Computed values

Calculations on a nickel interstitial in Ta2NbC2 in C2/c, monoclinic with r2SCAN meta-GGA yield a binding energy of an extra nickel atom to the host lattice of -2.03 eV, a relaxation volume of one Ni interstitial of 12.0 Å3 and a change in total magnetization of the cell upon insertion of one Ni atom of 0.00 μB.
Calculations on interstitial Ni in Zr6ON in R32 with r2SCAN meta-GGA yield a binding energy of an extra nickel atom to the host lattice of -0.72 eV, a relaxation volume of one Ni interstitial of 13.5 Å3 and a change in total magnetization of the cell upon insertion of one Ni atom of 0.00 μB.
With r2SCAN meta-GGA, we obtain for a nickel interstitial in 3R-YCuO2 (remark: with one Cu atom pushed out of its site, with the framework broken) a binding energy of an extra nickel atom to the host lattice of -2.28 eV.
With r2SCAN+rVV10, we obtain for interstitial Ni in Zn3Te2Se in Cc a binding energy of an extra nickel atom to the host lattice of -1.79 eV, a relaxation volume of one Ni interstitial of 4.8 Å3 and a change in total magnetization of the cell upon insertion of one Ni atom of 0.00 μB.
With r2SCAN meta-GGA, we obtain for a nickel interstitial in Zr5CN4 in R-3m, rhombohedral a binding energy of an extra nickel atom to the host lattice of -4.69 eV, a relaxation volume of one Ni interstitial of 13.6 Å3 and a change in total magnetization of the cell upon insertion of one Ni atom of 0.00 μB.
Calculations on a nickel interstitial in Ti5TaC5 in C2/m, monoclinic with r2SCAN meta-GGA yield a binding energy of an extra nickel atom to the host lattice of -2.38 eV, a relaxation volume of one Ni interstitial of 8.5 Å3 and a change in total magnetization of the cell upon insertion of one Ni atom of 0.00 μB.
With r2SCAN meta-GGA, we obtain for a nickel interstitial in TaNb4C4 in I4/m, tetragonal a binding energy of an extra nickel atom to the host lattice of -1.53 eV, a relaxation volume of one Ni interstitial of 10.5 Å3 and a change in total magnetization of the cell upon insertion of one Ni atom of 0.00 μB.
Calculations on interstitial Ni in YRuO3 in Pnma with r2SCAN meta-GGA yield a binding energy of an extra nickel atom to the host lattice of -3.42 eV, a relaxation volume of one Ni interstitial of 8.9 Å3 and a change in total magnetization of the cell upon insertion of one Ni atom of 2 μB.
Calculations on a nickel interstitial in Gd3Al5O12 garnet with r2SCAN meta-GGA (remark: with the framework broken) yield a binding energy of an extra nickel atom to the host lattice of -4.77 eV.
With r2SCAN meta-GGA, we obtain for a nickel interstitial in Sc3TiN4 in Cmmm, orthorhombic a binding energy of an extra nickel atom to the host lattice of -4.46 eV, a relaxation volume of one Ni interstitial of 17.9 Å3 and a change in total magnetization of the cell upon insertion of one Ni atom of 0.00 μB.
With r2SCAN meta-GGA, we obtain for a nickel interstitial in MgTa2N4 in Cmcm, orthorhombic a binding energy of an extra nickel atom to the host lattice of -1.31 eV, a relaxation volume of one Ni interstitial of 11.8 Å3 and a change in total magnetization of the cell upon insertion of one Ni atom of 0.00 μB.
Calculations on interstitial Ni in Th4Pd15Zn in P4/mmm with r2SCAN meta-GGA (remark: with the framework broken) yield a binding energy of an extra nickel atom to the host lattice of -1.26 eV.